DFT results

Formula; Symmetry; System; Method; Result
hexagonal ScRuP; P-62m; neutral missing scandium atom, periodic cell with 27 atoms; PBEsol; density of states within about 0.4 eV of the Fermi level 0.361 states/eV per atom
orthorhombic ordered Ti3Ta0.5Nb0.5Si4; Cmmm; -; PBEsol; "density of states within about 0.4 eV of the Fermi level 0.590 states/eV per atom; energy of mixing from Ti3TaSi4 and Ti3NbSi4 in the Pmmm structure -0.018 meV/atom"